Computed values

At the DFT (r2SCAN) level, the (011) surface of orthorhombic Ga6Co5 (space group Immm, no. 71) shows a surface energy σ of 1.7 J/m².